Calculated properties

[r²SCAN] InP (space group F-43m, cubic), Li_i at the 90° P-core Shockley partial, Burgers vector 1/6⟨112⟩, line along ⟨110⟩, glide plane (111), core structure: glide set, with the double-period reconstruction, one defect per 16.7 Å of line (remark: not checked against measurements; includes the potential of a charged line, which depends on the cell): transition level above the bulk valence band (+1/-1, at the core) = 0.73 eV
[optB86b-vdW] a bilayer of WSSe (Se-W-S from the bottom) on WSSe (S-W-Se from the bottom) sliding from AbA BcB to AbA CaC stacking, at -4% biaxial strain, sites lettered from the bottom, anions in capitals (remark: not checked against measurements; sensitive to the choice of valence shells): interlayer binding energy = 25.53 meV/Å², sliding barrier = 11.48 meV per unit cell, sliding barrier per area = 1.377 meV/Å², peak interlayer shear stress = 387 MPa
[r2SCAN on HSE06 geometries] hexagonal GaN, pair made of a beryllium atom occupying a gallium lattice site and a gallium vacancy defect, charge -1, spin 3/2, about C1 symmetry, nucleus: Ga with 4 N at 1.92 to 1.95 Å, 5.23 Å from the atom with the most spin (remark: the isotropic part lacks core polarization; in a test radical the isotropic part was over 25% off the all-electron value): isotropic ⁶⁹Ga hyperfine coupling a = -33.7 MHz, axial ⁶⁹Ga hyperfine coupling b (A∥ = a + 2b) = 0.36 MHz
[r2SCAN+rVV10] isolated F adatom on the bare NiAl(110) surface (remark: this method missed its lab check on barriers): hopping diffusion barrier in the easiest direction = 0.092 eV, hopping diffusion barrier in the second easiest direction = 0.991 eV
[GGA-PBEsol] hydroxylated m-HfO2(001) (7.6 μ-OH per nm²), band of the antisymmetric Si-C stretch of CH3 bonded to Si (mixed with the rock of CH3 bonded to Si; 2 modes per cell) at the reacting site after the step O-H* + SiMe3(NMe2) → O-SiMe3* + HNMe2, in-plane cell area of 1.1 nm² (remark: such values missed their lab check in r2SCAN+rVV10; the product may have lower forms): harmonic wavenumber (intensity-weighted mean) = 659 cm-1
[DD-PBE0 on HSE06 geometries] bixbyite In2O3 (space group Ia-3, cubic), pair made of a magnesium atom occupying an indium lattice site and a molybdenum atom occupying an indium lattice site, charge +1, spin 1/2, on the In site with 6 O at a mean 2.18 Å and the In site with 6 O at a mean 2.19 Å, about C1 symmetry, nucleus: O with 1 Mo at 1.97 Å and 3 In at 2.27 to 2.36 Å, 1.97 Å from the atom with the most spin: isotropic ¹⁷O hyperfine coupling a = -3.06 MHz, axial ¹⁷O hyperfine coupling b (A∥ = a + 2b) = -6.68 MHz, quadrupole coupling eQVzz/h of ¹⁷O = 2.30 MHz, net spin on the atom (in its Voronoi cell) = 0.043 electrons
[HSE06 on r2SCAN geometries] amorphous indium gallium zinc oxide with an atomic ratio of In:Ga:Zn = 1:3:6, O atom (bonded to 4 Zn; 3.33 Å from the defect) at an O vacancy (charge +2; the missing O was bonded to 1 In, 1 Ga and 2 Zn; nearest metals Ga at 2.2 Å, Zn at 2.2 Å, Zn at 2.3 Å, In at 2.5 Å and Zn at 2.9 Å) (remark: such values missed their lab check; a learned potential made the glass): quadrupole coupling C_Q of ¹⁷O = -2.95 MHz
[r2SCAN+rVV10] α-cristobalite SiO2(101) with 4.9 NH2 per nm², band of the Si-N stretch of NH2 bonded to Hf and Si (one mode per cell) at the reacting site after the step N-H* + Hf(NEtMe)4 → N-Hf(NEtMe)3* + HNEtMe, 1.6 nm² cell (remark: such values missed their lab check in r2SCAN+rVV10; one of several forms of this termination; the product may have lower forms; less sure, as it couples to atoms that were held): harmonic wavenumber = 791 cm-1, harmonic wavenumber with D in place of H = 771 cm-1
[rev-vdW-DF2 with HSE06 band edges] InAl3P4 (space group P-43m), Au on In's site, an ordered alloy, with the pure elements as reservoirs (remark: not checked against measurements): formation energy with Fermi level in mid gap = 1.86 eV, most stable charge with Fermi level in mid gap = -1 e
[HISS] H_i near the Al2O3/InP(001) interface with In termination, 0.5 Å into the amorphous Al2O3 from interface 2, the lower cation-terminated (001) face of InP against Al2O3, bonded to 1 O at charge +1, Fermi level at the VBM of InP, against H2 molecules (remark: one site in one model; includes a wider rearrangement of the stack; not checked against measurements): formation energy (charge +1) = -2.08 eV
[LAK on r2SCAN geometries] MgZnO2, Pmc2₁ phase, with 12.5% of Zn replaced by Ga (2.6 × 10^21 cm^-3), neutral dopants arranged periodically in an ordered alloy, fixed undoped r2SCAN cell, without spin-orbit interaction (remark: not checked against measurements): Fermi level above the conduction band edge = 1.542 eV
[r2SCAN+rVV10] one Cs atom on free-standing monolayer 1H-MoS2 with three empty S columns about one ring (remark: this method missed its lab check): binding energy (at its deepest site, against the free atom, positive if bound) = 3.66 eV, energy relative to the free atom (at the transition state for passing through) = 2.42 eV, energy relative to bulk Cs (at its deepest site) = -2.89 eV, energy relative to bulk Cs (at the transition state for passing through) = 3.20 eV, energy relative to an adatom on the pristine sheet (at its deepest site) = -1.49 eV, energy relative to an adatom on the pristine sheet (at the transition state for passing through) = 4.60 eV
[r2SCAN+rVV10] pristine CoSi2(111) slab with Si-Co-Si trilayer termination after Br adsorption at 16.4 per nm², surface area of 1.10 nm² per cell (remark: a rebuilt layer, which a real surface needn't reach; from a provisional projection; r2SCAN+rVV10's magnetism here may be an artefact): mean ICOHP of the intact back bonds to Si before the modification (surface Co bonded to 1 Br of the added atoms) = -1.91 eV, mean ICOHP of the intact back bonds to Si after the modification (surface Co bonded to 1 Br of the added atoms) = -2.11 eV
[HSE06 on r2SCAN+rVV10 geometries] vacancy-compensated Mg-doped Pca2₁ HfO2, Mg on 6.25% of cation sites and vacancies on 3.12% of O sites, (111) film with εxx = εyy = -2% in the film plane, one Hf30Mg2O62 SQS supercell, homogeneous reversal, former spacer layers carrying the polarization afterwards and former polar layers acting as spacers: calculated band gap (at the transition state) = 5.63 eV
[r2SCAN+rVV10] single Ni adatom at a triangular-microfacet step edge (B step) on the (111) face of Pt (remark: this method missed its lab check on metal adatoms; the slab's magnetism may be an artefact): adsorption energy at the step's foot, from the free atom (negative if bound) = -4.723 eV
[ωB97M-V//ωB97X-D3(BJ)] gaseous CrCp(CO)2(NO), name: dicarbonyl(cyclopentadienyl)(nitrosyl)chromium (remark: not checked against measurements; spin-contaminated): anion vertical detachment energy = 1.61 eV